Within OFR2, Ag2FeCuAs2O8 (P-4) is found to have a net magnetic moment μ of 0.36 Bohr magnetons per atom.
MnFeGe2 (P4/mmm) was studied in PBEsol+SOC, where its net magnetic moment μ equals 0.17 Bohr magnetons per atom.